At the PBEsol level, rhombohedral Al2CO in R-3m, No. 166 shows an electron band mass of 0.28 m_0.

At the HSE06 level, Ag2In2TeSe3 in C2 shows an electron band mass of 0.09 m_0.

At the OFR2 level, tetragonal Sn2Al4TeS in I-4, No. 82 shows an electron band mass of 0.15 m_0.

At the TASK level, monoclinic Sb2O2S in C2/c, No. 15 shows an electron band mass of 0.41 m_0.

At the rVV10 level, triclinic HfSe2Br2 in P-1, No. 2 shows an electron band mass of 1.17 m_0.

According to r²SCAN+D3(BJ), Cs2BaZn2Se4 in C2/m has an electron band mass of 0.27 m_0.

At the MS1 level, hexagonal PdBaO3 in P6_3mc, No. 186 shows an electron band mass of 1.68 m_0.

According to r²SCAN+D3(BJ)-ATM, orthorhombic CuScSe2 in Pnma, No. 62 has an electron band mass of 0.79 m_0.

According to MS-B86bl, rhombohedral PtHf2Se6 in R-3, No. 148 (remark: doubtful) has an electron band mass of 0.91 m_0.

According to r²SCAN+SOC, K2CdGeSe4 in I-4 has an electron band mass of 0.31 m_0.

According to HSEsol, tetragonal ordered AlP0.4Sb0.6 in I-4m2, No. 119 has an electron band mass of 0.25 m_0.

According to r2SCAN, orthorhombic NbScO4 in Cmc2_1, No. 36 (remark: doubtful) has an electron band mass of 1.56 m_0.